TiPb$_3$O$_5$ [No. 4] | DFT (r2SCAN) | shear modulus: 22 GPa | Young's modulus: 52 GPa
hexagonal LiZnSb [P63mc], element: Li | r2SCAN, harmonic | lowest optical phonon at Γ (negative if imaginary) by r2SCAN: 66 cm⁻¹ | highest phonon at Γ without the LO shift by r2SCAN: 262 cm⁻¹ | lowest phonon among the waves that double the cell (negative if imaginary) by r2SCAN: 24 cm⁻¹ | most imaginary phonon (negative, or 0 if there is none) by r2SCAN: 0 cm⁻¹ | top of the phonon spectrum by r2SCAN: 281 cm⁻¹ | mean phonon frequency by r2SCAN: 151 cm⁻¹